Calculated properties

[r²SCAN on HSE06 geometries] gallium(III) arsenide, nearest-neighbor B(Ga)–Hᵢ pair, q = 0, S = 1/2, approximately C_3v symmetry: net unpaired spin on all arsenic atoms combined = 0.67 electrons, net unpaired spin on all boron atoms combined = 0.12 electrons, net unpaired spin on all gallium atoms combined = 0.10 electrons, net unpaired spin on all hydrogen atoms combined = 0.12 electrons